PBEsol ΔSCF on r2SCAN+rVV10 geometries run on adsorbate-free Ru (0001) facet, Ti atom (in I3Ti; bonded to 3 I, and to 3 Ru of the surface) of reacted TiI4 (split into I3Ti (on Ru) and I (on Ru)), adsorbed at a surface density of 0.99 × 10¹⁴ per cm² (remark: its lab check passed, but had no case like this; its calibration, in a metal, may not carry over; other products may be lower; less sure for a transition metal in a compound) finished: Ti 2p3/2 core-level binding energy relative to E_F (calibrated against one experimental peak) = 454.11 eV
transition-state theory on r2SCAN+rVV10 run on otherwise clean Si(001)-2×1, strained by −1.5% in its plane, reaction PH2* → PH* + H* (decomposition of an adsorbed fragment; the group's H moves to a surface Si atom that is two bonds from its site, and its P atom bonds to a surface Si atom that is two bonds from its site) at the two atoms of one dimer (Si-PH2 and Si-H), 2.29 nm² cell (remark: this method missed its lab check on barriers; a bare dimer is flat rather than buckled in some state) finished: log10 of the rate constant in s⁻¹ at 400 °C = 6.8, log10 of the rate constant in s⁻¹ at 600 °C = 8.2, log10 of the rate constant in s⁻¹ at 800 °C = 9.0, log10 of the rate constant in s⁻¹ at 1000 °C = 9.6
transition-state theory on r2SCAN+rVV10 run on adsorbate-free amorphous HfO2, reaction MoO2Cl2 → MoO2Cl* + Cl*, surface cell area 1.19 nm², p = 10 Pa (remark: this method missed its lab check on sticking probabilities; no saddle was found; one patch of a glass that a learned potential made; the path is probably at a poor site) finished: log10 of forward reaction events per site per second at 250 °C, disregarding the reverse reaction = 4.2
LAK on r2SCAN geometries run on amorphous In-Ga-Zn oxide (In:Ga:Zn = 2:3:1), O atom (bonded to 1 In, 1 Ga and 1 Zn; 3.37 Å from the defect) at interstitial H (charge -1; as H on metal; nearest metals In at 1.8 Å, In at 2.1 Å, Ga at 2.9 Å, In at 3.0 Å and Ga at 3.4 Å) (remark: such values missed their lab check; a learned potential made the glass; usually not the lowest form at this charge) finished: ¹⁷O NMR quadrupolar coupling parameter C_Q = 5.02 MHz
r2SCAN on HSE06 geometries run on low quartz (silicon(IV) oxide), Mg_Si–F_O complex, charge 0, spin 1/2, about C1 symmetry, nucleus: O with 1 Si at 1.57 Å and 1 Mg at 1.82 Å, 2.97 Å from the atom with the most spin (remark: HSE06, which gave the structure, may spread the hole too far; in a test radical the isotropic part was over 25% off the all-electron value) finished: ¹⁷O hyperfine coupling (A_xx + A_yy + A_zz)/3 = -12.1 MHz, electron–nuclear dipolar coupling constant T for ¹⁷O (A∥ = A_iso + 2T) = -15.1 MHz
ωB97M(2)//PBE0-D3(BJ) run on gas-phase reaction CH3NCHC(CH2)OH → CH2C(OH)CHN + CH3 finished: ΔH_rxn at 298 K = 341.1 kJ mol⁻¹
transition-state theory on ωB97M-V//r2SCAN+rVV10 run on amorphous Si3N4 with 4.3 NH2 and 4.3 NH per nm², reaction C6H5S* + H* → PhSH at a full inhibitor layer of benzenethiol (bound by PhSH + NH2* → C6H5S* + NH3; 3.4 per nm²), 1.16 nm² cell (remark: r2SCAN+rVV10 missed its lab check on layers' densities and losses; its edge-sharing tetrahedra may be unusually reactive; one patch of a glass that a learned potential made; the slab has a lower form; with estimated vibrations) finished: E_a,des of the gaseous product at 250 °C (Arrhenius) = 0.83 eV, decadic logarithm of the rate constant for release of the gaseous product from the surface in s⁻¹ at 250 °C = 8.9
scalar-relativistic CCSD(T) run on isolated B⁰–Ge⁰ atom pair, lowest-lying state found, measured from the free-atom dissociation limit (remark: not checked against measurements) finished: interatomic potential at 0.35 Å = 927.7 eV, interatomic potential at 0.4 Å = 672.9 eV, interatomic potential at 0.45 Å = 488.3 eV, interatomic potential at 0.5 Å = 355.2 eV, interatomic potential at 0.6 Å = 195.4 eV, interatomic potential at 0.7 Å = 114.5 eV